First-principles data

H-terminated Si(100)-(2×1) with one H per dimer atom, reaction Si-H* + SiH2I2 → Si-SiH2I* + HI (ligand exchange on a hydrogen-ended surface), 1.18 nm² cell | ωB97M-V//r2SCAN+rVV10 (remark: not checked against measurements) | adsorption energy before reaction, E(adsorbed) − E(separated) -0.50 eV | reaction energy from separated reactants to separated products 0.37 eV | energy of the adsorbed products relative to the separated reactants, before desorption 0.16 eV | energy required to desorb the gaseous product 0.20 eV
silanol-terminated SiO2(101) in the α-cristobalite structure, α_OH = 4.9 OH/nm² (single silanols only), reaction O-Ru(EtCp)* + H2O → O-Ru(OH)* + EtCpH (co-reactant's ligand exchange; following O-H* + Ru(EtCp)(dmpd) → O-Ru(EtCp)* + Hdmpd; the grafted Ru is bonded to one O and one OH of the surface; dmpd = 2,4-dimethylpentadienyl), 1.63 nm² cell | HSE06-D3(BJ)//r2SCAN+rVV10 (remark: not checked against measurements) | adsorption energy before reaction, E(adsorbed) − E(separated) -0.87 eV | reaction energy from separated reactants to separated products 2.91 eV | energy of the adsorbed products relative to the separated reactants, before desorption 0.09 eV | energy required to desorb the gaseous product 2.82 eV
Si0.5Ge0.5(100)(2×1) with two H per dimer (one on each atom), etch step (*Si)2(*SiH)Ge(OH) + H2O(g) → (*Si)(*SiH)Ge(OH)2 + *SiH (H2O breaking the Ge-Si back bond), at the Ge that starts bonded to O at 1.81, Si at 2.40, Si at 2.42 and Si at 2.46 Å, whose 2.42 Å bond breaks, 1.22 nm² cell | HSE06-D3(BJ)//r2SCAN+rVV10 (remark: not checked against measurements; one random arrangement of the alloy) | E_ads = E(surface + reactant) − E(surface) − E(reactant) -0.46 eV | ΔE_rxn from isolated reactants to product 0.44 eV